DFT results

1. short-circuited W(110)/ZrO2(001)/W(110) capacitor with a polar Pca2_1 film, 8 cation planes thick, bcc W strained to fit the film, abrupt single-domain model, polarization counted from cubic fluorite, with 1 O added for each outermost cation at its top interface: RPBE on r2SCAN+rVV10 geometries (remark: not checked against measurements) ferroelectric modulation of the two-interface mean electron barrier (P↑ minus P↓) -0.46 eV, energy per unit area for upward polarization relative to downward 0.06 J m-2
2. a shorted capacitor of polar (Pca21) Hf0.5Zr0.5O2 (001) between Mo(110) electrodes, 8 cation planes thick, ordered alloy, bcc Mo strained to fit the film, abrupt single-domain model, polarization counted from cubic fluorite, with Mg in place of all the outermost cations and 1 O removed for each outermost cation at its top interface: RPBE on r2SCAN+rVV10 geometries (remark: not checked against measurements) ferroelectric modulation of the two-interface mean electron barrier (P↑ minus P↓) 0.08 eV, energy per unit area for upward polarization relative to downward -0.05 J m-2
3. ferroelectric o-phase (Pca21) HfO2 (001) layer between two grounded Ti-terminated TiN (111) contacts, 8 cation planes thick, rock-salt TiN strained to fit the film, abrupt single-domain model, polarization counted from cubic fluorite, with 1/2 F added for each outermost cation at its top interface: TASK on r2SCAN+rVV10 geometries (remark: not checked against measurements) ferroelectric modulation of the two-interface mean electron barrier (P↑ minus P↓) -0.41 eV